Calculated properties

cuprite Cu2O, nearest-neighbor Na_Cu–H_i pair, charge 0, C1 but nearly Cs symmetry, local vibrational mode: the highest of 3 by r²SCAN → share of the mode's kinetic energy (on the defect's H) 0.98, angle of the motion from a ⟨100⟩ direction (for the defect's H) 16 degrees
wurtzite BeO, point defect Mg_Be, charge state 0, 1×10²⁰ defects per cm³ by HSE06 (partly with r²SCAN force constants) + T-matrix and Boltzmann transport (remark: the same calculation in r2SCAN missed its lab check) → mean phonon-defect scattering rate (3 THz) 1.0 ns⁻¹, mean phonon-defect scattering rate (4 THz) 4.8 ns⁻¹, mean phonon-defect scattering rate (6 THz) 110 ns⁻¹, mean phonon-defect scattering rate (8 THz) 190 ns⁻¹, mean phonon-defect scattering rate (12 THz) 74 ns⁻¹, mean phonon-defect scattering rate (16 THz) 58 ns⁻¹
the aqueous equilibrium [MoO(O2)2(H2O)2] ⇌ [MoO(O2)2(OH)(H2O)]⁻ + H⁺, ligand, in any protonation state: peroxide by ωB97M-V/SMD//B3LYP-D4 with 12 explicit outer waters (remark: this method missed its lab check; the method's mean absolute error on like measurements is 1.6 log units) → pKa at 25 °C 2.6, standard Gibbs energy of reaction at 25 °C 15.1 kJ/mol
MoOBr/Mo(111) adsorption system by r²SCAN+rVV10//rev-vdW-DF2 (remark: the same calculation in rev-vdW-DF2 missed its lab check) → adsorption energy (negative if bound) -7.10 eV, formation energy (against Mo(s), HBr(g), H2O(g) and H2(g)) -3.90 eV
aqueous cleavage of the Sn-O bond of Sn(CH3)(OH)2-OSn(OH)2CH3 (a cluster model of a tin-oxo resist) by HO2⁻ (keeping its O-O bond), 1 M etchant, 3 more waters treated explicitly, bond from the metal to the incoming group forms first by PBE0-D3(BJ)/SMD//B3LYP-D4 (remark: this method missed its lab check; the change with temperature is unreliable; rough, as its top isn't a saddle; the metal has fewer neighbors than in many solids, so may react far more easily than its film; the metal may hold too few waters; ωB97M-V's barriers on metals are below measured ones; forms with a further bridge, which can be much lower, were left out) → log10 of the Eyring rate per bond in s⁻¹ (80 °C, 1 mol/L of etchant) 8.3
CuAu-ordered GaAlAs2 [P-4m2], Sb on Ga's site, an ordered alloy by DD-RSH-CAM → emission width at 300 K (electron capture at charge +2) 0.27 eV
aqueous [VO2F2(OH)]²⁻, trigonal bipyramidal, singlet by B3LYP-D4/C-PCM with 12 explicit outer waters → mean bond length from V to F 1.938 Å, mean bond length from V to oxo 1.636 Å, mean bond length from V to hydroxide 1.902 Å, number of hydrogen bonds donated to the outer waters 1, number of hydrogen bonds accepted from the outer waters 9
surface-hydroxylated α-Al2O3(0001) with 15.3 OH_br per nm², etch step *Al + *OH + HCl(g) + H2O(g) → *Al-Cl + H2O(g) + H2O(g) (HCl turning OH into H2O, with H2O as the proton's relay), A = 1.37 nm² per surface cell by RPBE//r²SCAN+rVV10 (remark: not checked against measurements; a barrierless path may exist; a higher saddle may lie on the way; a lower path may exist; the saddle covers only a later part of the step; the saddle may be that of another motion) → activation barrier (from the start of the path) 0.51 eV, transition-state energy (relative to the separated reactants) -0.07 eV, overall barrier (largest rise from any state to a later one, desorption included) 0.93 eV
LuAl [Pbcm], r2SCAN structure, axes c < a < b by HSE06 + Boltzmann transport with a constant mean free path (remark: not checked against measurements) → transverse orbital magnetoresistance Δρ/ρ (averaged over three axes, with field times mean free path at 100 T nm) 4.0 %, transverse orbital magnetoresistance Δρ/ρ (averaged over three axes, with field times mean free path at 1000 T nm) 93 %, longitudinal orbital magnetoresistance Δρ/ρ (averaged over three axes, with field times mean free path at 100 T nm) 1.5 %, longitudinal orbital magnetoresistance Δρ/ρ (averaged over three axes, with field times mean free path at 1000 T nm) 19 %
gas-phase reaction PdCl → Pd + Cl by ωB97M(2)//PBE0-D3(BJ) (remark: not checked against measurements) → bond dissociation enthalpy at 298 K 274.2 kJ/mol
AlN [P63mc, No. 186], ordered Ga-for-Al substitution (1 per 4 Al sites), hexagonal wurtzite, P3m1-symmetric Al3GaN4 cell with no net charge, containing pure Ga (0001) atomic layers, stretched along [0001], free of lateral and shear stress by r²SCAN → strain energy (at 1% tensile strain) 1.2 meV/atom, strain energy (at 2.5% tensile strain) 7.4 meV/atom, strain energy (at 5% tensile strain) 29.8 meV/atom, strain energy (at 7.5% tensile strain) 66.4 meV/atom, strain energy (at 10% tensile strain) 115.4 meV/atom, strain energy (at 12.5% tensile strain) 174.0 meV/atom
boron–rhodium neutral-atom pair in isolation, lowest electronic state found, relative to the separated-atom limit by scalar-relativistic CCSD(T) (remark: not checked against measurements) → interaction energy (0.4 Å apart) 884.6 eV, interaction energy (0.45 Å apart) 637.8 eV, interaction energy (0.5 Å apart) 471.8 eV, interaction energy (0.6 Å apart) 270.7 eV, interaction energy (0.7 Å apart) 158.1 eV, interaction energy (0.8 Å apart) 90.48 eV
amorphous HfO2 surface bearing 6.7 OH groups per nm², reaction O-H* + HfCp(OMe)3 → O-Hf(C5H5)(OMe)2* + MeOH (HfCp(OMe)3 = (cyclopentadienyl)trimethoxohafnium) at a full inhibitor layer of bis(dimethylamino)dimethylsilane (bound by SiMe2(NMe2)2 + H* → SiC4H12N* + C2H7N; 1.7 per nm²), slab cell with a surface area of 1.19 nm² by ωB97M-V//r²SCAN+rVV10 (remark: not checked against measurements; includes a rearrangement of the surface; one patch of a glass that a learned potential made) → reaction energy (from the separated reactants to the adsorbed products) -1.11 eV, reaction energy (from the separated reactants to the separated products) -0.43 eV
reaction Ni(CH2CHCH2)(Cp)* → Ni(CH2CCH2)(Cp)* + H* on Ni-terminated δ-Ni2Si(100) (axes b < a < c) by harmonic transition-state theory on rev-vdW-DF2 (remark: this method missed its lab check on barriers; the barrier may be too low, as DFT didn't follow the whole path; DFT didn't follow the whole path) → log10 of the forward rate constant in s⁻¹ (200 °C) -1.0, log10 of the forward rate constant in s⁻¹ (300 °C) 1.5, log10 of the forward rate constant in s⁻¹ (400 °C) 3.3, log10 of the backward rate constant in s⁻¹ (300 °C, per site at unit coverages) 3.4, log10 of the reaction probability per collision from the gas (300 °C) 0.0
TiN(111) covered by 2/3 ML O + 1/3 ML OH, both on the N sites that continue the bulk lattice, surface Ti atom (bonded to 3 O, and to 3 O of the adsorbate; 0.9 Å above the adsorbate-free surface's top heavy atom) beside intact adsorbed O3, surface coverage 1.08 nm⁻² by PBEsol ΔSCF on r²SCAN+rVV10 geometries (remark: its lab check passed, but had no case like this; an idealized termination; its calibration, in a metal, may not carry over; at best metastable, as a reacted form is lower; a bond of the surface opens) → core-level Ti 2p3/2 binding energy (from the Fermi level, calibrated to one measured line) 456.00 eV
a-InGaZnO (In:Ga:Zn = 1:3:6), Zn atom (bonded to 4 O at 1.91 to 2.02 Å) (the higher in coupling of 2 such), pristine, quenched model 1 by LAK on r²SCAN geometries (remark: such values missed their lab check; a learned potential made the glass; the sign means little, as η is near 1) → quadrupole coupling C_Q of ⁶⁷Zn 17.0 MHz